Computed values

[r²SCAN+U] MnPtSbO6 (Pc): B/G = 2.61, speed of sound (longitudinal) = 6.44 km/s, shear wave velocity = 3.25 km/s, mean sound velocity vm = 3.64 km/s, Debye temperature = 487 K, minimal lattice thermal conductivity (k_min) = 1.5 W/m-K
[r²SCAN] CeScS3 (Pnma): modulus of rigidity = 38.0 GPa, Young modulus = 98.1 GPa, Poisson's ratio σ = 0.29, calculated density = 4.15 g/cm^3, hydrostatic bulk modulus = 76.3 GPa, AU = 0.33